First-principles data

[r2SCAN+rVV10] SrCuScTe3 in Cmcm: magnetic moment per atom = 0.00 Bohr magnetons per atom
[HSE06] ordered Ge0.5Si0.5S2 in I-4: magnetic moment per atom = 0.00 Bohr magnetons per atom
[r²SCAN] Be4TcNb in F-43m: magnetic moment per atom = 0.00 Bohr magnetons per atom
[r2SCAN+rVV10] spinel CdDy2S4 (remark: 4f moments left out): magnetic moment per atom = 0.00 Bohr magnetons per atom
[r2SCAN+rVV10] rhombohedral indium monoselenide: magnetic moment per atom = 0.00 Bohr magnetons per atom
[r2SCAN+rVV10] defect chalcopyrite zinc gallium telluride: magnetic moment per atom = 0.00 Bohr magnetons per atom
[r²SCAN] orthorhombic Mn2GdO5: magnetic moment per atom = 0.00 Bohr magnetons per atom
[r2SCAN+rVV10] cobalt thiocyanate in C2/m (remark: the magnetic order is undecided): magnetic moment per atom = 0.00 Bohr magnetons per atom
[r²SCAN] Sn3Pd12Ta in Im-3m: magnetic moment per atom = 0.00 Bohr magnetons per atom
[r²SCAN] Pt2Zr4N in Fd-3m: magnetic moment per atom = 0.00 Bohr magnetons per atom
[r2SCAN+rVV10] In2GeSe4 in I222: magnetic moment per atom = 0.00 Bohr magnetons per atom
[r2SCAN+rVV10] MoSn15Te16 in Im-3m: magnetic moment per atom = 0.12 Bohr magnetons per atom